First-principles data

formula	symmetry	case	theory	remark	result
amorphous Ga2O3	-	O atom (of those within 4 Å) whose 1s level changes most at an O vacancy holding one H (charge +1)	LAK on r2SCAN geometries	such values missed their lab check; a learned potential made the glass; some sites include a lasting rearrangement of the glass	¹⁷O C_Q magnitude (mean of 12 sites) 5.49 MHz; ¹⁷O C_Q magnitude (min of 12 sites) 4.08 MHz; 12-site maximum of the magnitude of C_Q = eQV_zz/h for O-17 7.01 MHz; SD (1σ) of abs(C_Q) for ¹⁷O over 12 sites 0.93 MHz
conversion of adsorbed H2O and adsorbed iodine into adsorbed HI and adsorbed OH on Mo(321)	-	-	harmonic transition-state theory on RPBE//rev-vdW-DF2	-	log10(k_f/s⁻¹) at 200 °C, per site at unit coverages 1.5; log10(k_f/s⁻¹) at 300 °C, per site at unit coverages 3.3; log10(k_f/s⁻¹) at 400 °C, per site at unit coverages 4.6; log10 of the reverse reaction rate per site in s⁻¹ at unit coverages and 300 °C 9.6
a stack of MoS2, WS2 and WS2 (bottom to top) in AbA CaC AbA stacking	-	sites lettered from the bottom, anions in capitals, strained to a common lattice	rev-vdW-DF2 with spin-orbit coupling	not checked against measurements	VBM at Γ relative to the vacuum level above -5.477 eV; VBM weight on layer 1 from the bottom 16 %; VBM weight on layer 2 from the bottom 58 %; VBM weight on layer 3 from the bottom 26 %; CBM energy at 0.53 of the distance from Γ to K, referenced to the top-surface vacuum level -4.427 eV; layer-resolved CBM weight (layer 1, numbered bottom to top) 40 %
Ni2Al3	No. 164	Al excess of 0.2 at.%	RPBE + transition-state theory with r2SCAN vibrations	the same calculation in r2SCAN missed its lab check on diffusion in compounds; leaves out a mechanism that could be faster; a lower path may exist	local Arrhenius slope −k_B ∂ln D/∂(1/T) at 300 °C for net-transport, non-tracer D of Ni along c 2.72 eV; log10 D_Ni (cm²/s) at 100 °C, ∥ c, net transport, not tracer -38.9; log10 D_Ni (cm²/s) at 300 °C, ∥ c, net transport, not tracer -26.2; log10 D_Ni (cm²/s) at 400 °C, ∥ c, net transport, not tracer -22.6
low-density a-InGaZnO4 model with ρ = 5.53 g·cm⁻³	-	Zn atom (bonded to 4 O; 3.64 Å from the defect) at an O vacancy (charge 0; the missing O was bonded to 3 In; nearest metals In at 1.8 Å, In at 2.3 Å, In at 2.3 Å, Ga at 3.6 Å and Zn at 3.6 Å)	HSE06 on r2SCAN geometries	such values missed their lab check; a learned potential made the glass; the sign means little, as η is near 1	nuclear quadrupole coupling constant C_Q of ⁶⁷Zn -35.1 MHz
gas-phase reaction IrF6 + NH3 → IrF5(NH2) + HF	-	-	ωB97M(2)//PBE0-D3(BJ)	not checked against measurements; a ground state's spin is unsure	reaction enthalpy change, ΔH_rxn (298 K) -69.1 kJ/mol
isolated neutral Mo–Ba diatomic system	-	unrestricted formalism, lowest electronic state obtained	scalar-relativistic LDA	unlike r2SCAN's	difference between the numbers of majority- and minority-spin electrons at 1.5 Å 2; difference between the numbers of majority- and minority-spin electrons at 1.6 Å 2; difference between the numbers of majority- and minority-spin electrons at 1.8 Å 2; difference between the numbers of majority- and minority-spin electrons at 2 Å 2; difference between the numbers of majority- and minority-spin electrons at 2.2 Å 2
the gas-phase dissociation GaBr3(thf)⁻ (in loosely held pieces) → GaBr2(thf) + Br⁻	-	thf: tetrahydrofuran	ωB97M-V//ωB97X-D3(BJ)	not checked against measurements	energy of dissociation at 0 K 1.69 eV
the reaction SiH3I* → SiH3* + I* on Si/Ti-terminated Ti5Si3(0001)	-	-	harmonic transition-state theory on RPBE//rev-vdW-DF2	its magnetic state may differ from rev-vdW-DF2's; the program warned about an electronic state; an adsorbate has partly split; it probably has a faster way to split	log10(k_f/s⁻¹) at 200 °C 7.6; log10(k_f/s⁻¹) at 300 °C 8.4; log10(k_f/s⁻¹) at 400 °C 9.0
the reaction Rh(acac)3(g) + Al(CH3CH(CH2)CH3)3(g) → RhAl(s) + 3 CH2CCH2(g) + 6 C2H4(g) + 6 CO(g) + 6 H2(g)	-	acac: acetylacetonate	ωB97M-V with measured sublimation enthalpies and rev-vdW-DF2's formation energy of the solid	this method missed its lab check	reaction enthalpy at 298 K 14.09 eV
HNMe2 adsorbed on hydroxylated anatase TiO2(001), with 4.7 terminal OH per nm²	-	coverage 0.78 per nm², intact	ωB97M-V//r2SCAN+rVV10	not checked against measurements; the real surface's reconstruction is left out; at best metastable, as a reacted form is lower in r2SCAN+rVV10	E_ad (negative values indicate attraction to the surface) -1.19 eV
a free-standing (010) film of 6 cation layers cut from monoclinic (P21/c) HfO2	-	with 1 NH3 taken up on each face per 26 Å² cell	r2SCAN+rVV10	not checked against measurements	diagonal component of the surface stress tensor along the 5.09 Å cell edge (tension positive) -0.12 N/m; in-plane surface stress normal to the 5.09 Å lattice vector (positive = tensile) 1.77 N/m; shear surface stress abs(f_12) (axis 1 along the 5.09 Å lattice vector) 1.32 N/m
the reaction cyclo[CH2CH2CH2CHCH]* → cyclo[CH2CH2CHCHCH]* + H* on Mo/Si-terminated tetragonal MoSi2(110)	-	-	RPBE//rev-vdW-DF2	not checked against measurements	ΔE_r (each adsorbed species calculated separately) 0.33 eV
cluster of 2 Au atoms on the bare TiC(100) surface	-	unreacted on the surface	r2SCAN+rVV10	this method missed its lab check	energy of the heaped or upright form less the flat-lying form 0.12 eV
gaseous FeH(CO)4	-	name: tetracarbonylhydridoiron	binary-encounter-Bethe (BEB) theory on Hartree-Fock orbitals with an ωB97M-V threshold	not checked against measurements; its ionization threshold is unsure; Hartree-Fock's electronic state may differ from DFT's	σ_ion (total, electron impact, 70 eV) 12.3 Å²; σ_ion (total, electron impact, 100 eV) 13.0 Å²; σ_ion (total, electron impact, 200 eV) 11.7 Å²; σ_ion (total, electron impact, 500 eV) 7.61 Å²; σ_ion (total, electron impact, 1000 eV) 4.82 Å²
isolated Co adatom on Pd(100)	-	-	RPBE	the same calculation in r2SCAN+rVV10 missed its lab check on metal adatoms; the slab's magnetism may be an artefact	adatom adsorption energy, E_ads = E(slab+atom) − E(slab) − E(atom) -3.597 eV
coherently strained Fe film on fcc-Co(100)	-	-	rev-vdW-DF2	the same calculation in r2SCAN+rVV10 missed its lab check on wetting	energy cost per film atom of growing monolayer 1 from strain-free bulk metal (negative when wetting is favoured) 0.05 eV; ΔE per atom for adding monolayer 2 from unstrained bulk metal 0.07 eV; formation energy of the first monolayer per unit area, from the bulk metal and the bare substrate 0.13 J/m2; E_b(1 ML) = (E_slab + N E_atom − E_ML/slab)/N 4.98 eV; energy of the substrate-capped first monolayer relative to the uncapped overlayer, per film atom 0.02 eV
OH-terminated amorphous SiO2 (4.1 OH nm⁻²)	-	tetrakis(dimethylamido)hafnium adsorbed on a full inhibitor layer of butylphosphonic acid (bound by BuPO3H2 + OH* → PC4H10O3* + H2O; 3.4 per nm²), supercell area 1.45 nm², p_gas = 10 Pa	transition-state theory on ωB97M-V//r2SCAN+rVV10	not checked against measurements; one patch of a glass that a learned potential made; the slab has a lower form; with estimated vibrations	common logarithm of the fraction of sites occupied by the intact molecule at equilibrium at 250 °C, disregarding reactions -8.5
clean Ru(0001) surface	-	surface Ru atom (bonded to H and 9 Ru, and to C of the adsorbate; level with the adsorbate-free surface's top heavy atom) beside intact adsorbed Ru(EtCp)2, surface coverage 0.99 nm⁻²	RPBE ΔSCF on r2SCAN+rVV10 geometries	its lab check passed, but had no case like this; at best metastable, as a reacted form is lower	Ru 3d5/2 core-electron binding energy (CEBE) from E_F on a scale anchored to one measured line 279.72 eV; Ru 3d5/2 core-level shift with respect to the substrate line -0.28 eV
the reaction AlCpCl* → AlCl* + (Cp)* on Al-terminated θ-CuAl2(001)	-	-	optB88-vdW//rev-vdW-DF2	the same calculation in rev-vdW-DF2 missed its lab check; no saddle was found on the path	E_a along the proposed path (from the adsorbed reactant) 0.12 eV
AuAl	No. 11	Al_{i} center, lattice parameter β = 92 deg	RPBE + transition-state theory with r2SCAN vibrations	the same calculation in r2SCAN missed its lab check on diffusion in compounds; the barrier is too low for transition-state theory; a lower path may exist	log₁₀ of the defect's own diffusivity parallel to b (cm²/s, not multiplied by defect concentration) at 300 °C -4.2
substrate-free Hf0.5Zr0.5O2 film with a thickness of 8 cation layers, cut parallel to the (110) plane of the polar Pca21 crystal	-	polar direction c, Hf/Zr/Hf/Zr plane sequence, each surface loses 2 O per 37 Å² cell and gains 2 F per O lost	one-shot HSE06 on r2SCAN+rVV10 orbitals and geometries	not checked against measurements; the k-mesh can miss a band edge	depth of the bulk conduction band minimum below the mean vacuum level of the two faces 4.57 eV
isolated neutral Y–Sb diatomic system	-	lowest electronic state found, head-on collision, vs. center-of-mass energy	scalar-relativistic r2SCAN	not checked against measurements	r_min at 1000 eV 0.699 Å; r_min at 3000 eV 0.4928 Å
gaseous GaCl3(C2H4)	-	name: trichloro(ethylene)gallium	ωB97M-V without VV10//ωB97X-D3(BJ)	not checked against measurements	mean static electronic polarizability ⟨α⟩ 14.1 Å³
the gas-phase ion-pair formation e⁻ + SiCpF2 → SiF2⁻ + Cp⁺ + e⁻	-	-	ωB97M-V//ωB97X-D3(BJ)	not checked against measurements	thermochemical threshold E_th(0 K) 8.93 eV
gadolinium-doped wurtzite AlN (41.7% of cation sites)	-	stress-free, Al28Gd20N48 SQS supercell, one configuration	HSE06 hybrid DFT	not checked against measurements	lattice parameter a 3.445 Å; lattice constant c 5.261 Å
InP (indium phosphide)	No. 216	(001)[100] shear loading, all other σ_ij = 0	r2SCAN meta-GGA	past the peak, where the crystal may have given way	In-P bond length (most elongated bond of this type) under a shear strain of 30.6% 2.633 Å
GaN (gallium nitride)	No. 186	I2-type BSF on (0001), n = 2×10²⁰ cm⁻³	LDA on r2SCAN geometries	not checked against measurements	fault energy per unit area 36.5 mJ/m²
YCo2Si2	I4/mmm	-	GGA-PBEsol	not checked against measurements	ρ₀λ product along a (constant mean free path approximation) 16.0 ×10⁻¹⁶ Ω m²; resistivity–mean free path product for transport along c, constant-λ approximation 10.8 ×10⁻¹⁶ Ω m²; directionally averaged resistivity–mean free path product, constant-λ approximation 13.8 ×10⁻¹⁶ Ω m²
Cl-passivated Si(001)-(2×1) with rebonded SB step edges	-	reaction SiH4(g) + Cl* → H* + SiH3Cl(g) (exchange with a surface group; the two bonds swap partners) at a surface Si atom that is rebonded to a step, 4.73 nm² supercell	transition-state theory on r2SCAN+rVV10	not checked against measurements	log10 r (r in s⁻¹ per free site), from the gas phase at 1 Torr and 400 °C -7.8; log10 r (r in s⁻¹ per free site), from the gas phase at 1 Torr and 600 °C -5.2; log10 r (r in s⁻¹ per free site), from the gas phase at 1 Torr and 800 °C -3.6; log10 r (r in s⁻¹ per free site), from the gas phase at 1 Torr and 1000 °C -2.4; log10(k/s⁻¹) from the adsorbed state at 400 °C -0.2
transition state for gas-phase ligand exchange between TaCl5 and SiH(CH3)3 to give TaHCl4 and SiCl(CH3)3	-	on the S = 0 spin surface	ωB97X-D3(BJ)	-	length of the Ta-Cl bond being cleaved 2.49 Å; Mayer bond index of the breaking Ta···Cl bond 0.63; length of the Si-H bond being cleaved 1.79 Å; Mayer bond index of the breaking Si···H bond 0.31; Ta···H separation in the nascent bond 1.81 Å; Mayer bond order of the incipient Ta···H bond 0.58
monoclinic zirconium dioxide	-	F_{i}-Ge_{Zr} associate, most stable geometry for each charge state	HSE06 hybrid DFT	not checked against measurements	algebraically smallest eigenvalue of P_ij, the elastic dipole tensor, in the -1 charge state with E_F at the valence-band edge (positive if the crystal expands) -11.2 eV; elastic dipole tensor, middle principal component, q = -1, E_F at VBM, positive if the defect expands the lattice -1.4 eV; maximum principal elastic dipole, charge -1, E_F − E_VBM = 0 (positive for expansion) 5.5 eV